Simulation summary

We ran DFT-HSE06 on ZrPt2Ni (space group P4/mmm) and found that its electronic density of states near the Fermi level (within about 0.4 eV) is 0.230 states/eV per atom and its highest zone-center phonon frequency of the computed cell is 216.6 1/cm.

When Co₃Pt₆CuNi₂ (space group C2/m) is calculated with DFT-PBEsol, the computed band gap is 0.00 eV.